Simulation summary

We ran r2SCAN, Reuss's bound at 300 K on monoclinic indium orthotantalate and found that its r2SCAN Reuss-averaged bulk modulus at 300 K is 185.4 GPa. In the lab, it shows a bulk modulus of 179 GPa (wolframite).
When LuScPtZn in P4/nmm is calculated with r2SCAN, Reuss's bound at 300 K, the r2SCAN Reuss-averaged bulk modulus at 300 K is 105 GPa.
We ran r2SCAN, Reuss's bound at 300 K on diboron trioxide (B₂O₃) in Cc and found that its r2SCAN Reuss-averaged bulk modulus at 300 K is 10 GPa. Experiment gives B2O3 (amorphous) a bulk modulus of 12.83 GPa (adiabatic, from measured elastic constants, Brillouin scattering).
We ran r2SCAN, Reuss's bound at 300 K on Sr₂ZnO₂Cl₂ in I4/mmm and found that its r2SCAN Reuss-averaged bulk modulus at 300 K is 48.7 GPa.
We ran r2SCAN+D4, Reuss's bound at 300 K on lutetium oxide hydroxide (LuO(OH)) in Pmn2₁ and found that its r2SCAN Reuss-averaged bulk modulus at 300 K is 117.4 GPa.